DFT results

Pd8Ge (No. 139) was studied in PET-MAD-S 1.6 (machine-learned potential), where its elastic constant C44 equals 55.91 GPa, its Poisson's ratio (Hill average) equals 0.416, its longitudinal speed of sound in a polycrystal equals 4.182 km/s, its transverse speed of sound in a polycrystal equals 1.584 km/s and its elastic Debye temperature equals 217.9 K.

Within r2SCAN+rVV10, InCuY2O5 (No. 156) is found to have a reflectance at 589 nm of 14.11 %, a refractive index at 589 nm of 2.147, an extinction coefficient at 589 nm of 0.307, a refractive index at 193 nm of 2.402 and an extinction coefficient at 193 nm of 0.760.